{"compound": "Cu2CaO4", "space_group": "I41/a, tetragonal", "method": "r2SCAN", "mean Bader basin volume V_Bader of Ca [Å3]": 11.2, "mean Bader basin volume V_Bader of Cu [Å3]": 8.9, "mean Bader basin volume V_Bader of O [Å3]": 11.8}
{"compound": "Bi3KO4Cl2", "space_group": "Amm2, orthorhombic", "method": "r2SCAN", "mean Bader basin volume V_Bader of K [Å3]": 17.8, "mean Bader basin volume V_Bader of Bi [Å3]": 20.7, "mean Bader basin volume V_Bader of O [Å3]": 13.9, "mean Bader basin volume V_Bader of Cl [Å3]": 30.6}
{"compound": "MgRb2Cl4", "space_group": "I4/mmm, tetragonal", "method": "r2SCAN+rVV10", "mean Bader basin volume V_Bader of Rb [Å3]": 27.9, "mean Bader basin volume V_Bader of Mg [Å3]": 5.4, "mean Bader basin volume V_Bader of Cl [Å3]": 32.8}
{"compound": "C16H16O14U", "space_group": "P-1, triclinic", "method": "r2SCAN+rVV10", "mean Bader basin volume V_Bader of U [Å3]": 14.4, "mean Bader basin volume V_Bader of H [Å3]": 3.1, "mean Bader basin volume V_Bader of C [Å3]": 8.7, "mean Bader basin volume V_Bader of O [Å3]": 16.4}
{"compound": "V7S8", "space_group": "C2", "method": "r2SCAN", "mean Bader basin volume V_Bader of V [Å3]": 10.1, "mean Bader basin volume V_Bader of S [Å3]": 21.4}
{"compound": "CaIr2Ga9", "space_group": "P6/mmm", "method": "r2SCAN", "mean Bader basin volume V_Bader of Ca [Å3]": 16.2, "mean Bader basin volume V_Bader of Ir [Å3]": 21.3, "mean Bader basin volume V_Bader of Ga [Å3]": 17.9}
{"compound": "SnGaAg2Sr", "space_group": "I4mm, tetragonal", "method": "r2SCAN", "mean Bader basin volume V_Bader of Sr [Å3]": 20.3, "mean Bader basin volume V_Bader of Ag [Å3]": 23.8, "mean Bader basin volume V_Bader of Ga [Å3]": 21.1, "mean Bader basin volume V_Bader of Sn [Å3]": 29.2}
{"compound": "RuY2GeSi", "space_group": "C2/m, monoclinic", "method": "r2SCAN", "mean Bader basin volume V_Bader of Y [Å3]": 16.1, "mean Bader basin volume V_Bader of Ru [Å3]": 22.6, "mean Bader basin volume V_Bader of Ge [Å3]": 28.2, "mean Bader basin volume V_Bader of Si [Å3]": 17.5}
{"compound": "Cu2Pt8Fe", "space_group": "C2/m, monoclinic", "method": "r2SCAN", "mean Bader basin volume V_Bader of Fe [Å3]": 9.4, "mean Bader basin volume V_Bader of Pt [Å3]": 16.1, "mean Bader basin volume V_Bader of Cu [Å3]": 10.3}
{"compound": "YCu2ZnGa", "space_group": "Imm2", "method": "r2SCAN", "mean Bader basin volume V_Bader of Y [Å3]": 15.9, "mean Bader basin volume V_Bader of Cu [Å3]": 16.6, "mean Bader basin volume V_Bader of Zn [Å3]": 16.0, "mean Bader basin volume V_Bader of Ga [Å3]": 18.9}
{"compound": "PdY3O6", "space_group": "R-3, rhombohedral", "method": "r2SCAN", "mean Bader basin volume V_Bader of Y [Å3]": 12.9, "mean Bader basin volume V_Bader of Pd [Å3]": 13.7, "mean Bader basin volume V_Bader of O [Å3]": 14.8}
{"compound": "GaNi12Hf3", "space_group": "P4/mmm, tetragonal", "method": "r2SCAN", "mean Bader basin volume V_Bader of Hf [Å3]": 11.9, "mean Bader basin volume V_Bader of Ni [Å3]": 12.4, "mean Bader basin volume V_Bader of Ga [Å3]": 11.2}